Computed values

With r2SCAN+rVV10, we obtain for an isolated Cu adatom on Au(111) under 1.5% biaxial compressive strain an adatom–Au bond length (shortest) at the lowest-barrier diffusion transition state of 2.44 Å, an elevation above the unadsorbed surface's outermost atom at the activated state of the easiest hop of 1.78 Å, a Bader charge at the transition state of the lowest-barrier hop of 0.32 e and a magnitude of the adatom's Hirshfeld magnetic moment (spin only) at the easiest hop's transition state of 0.00 μB.